We ran MACE-MPA-0 (machine-learned potential) on Ru5NiCo2Ge2Si6 (P1) and found that its alloy formation enthalpy from the R3 parent compounds CoNi3GeSi3 and CoRu3GeSi3 is -1.257 meV/atom.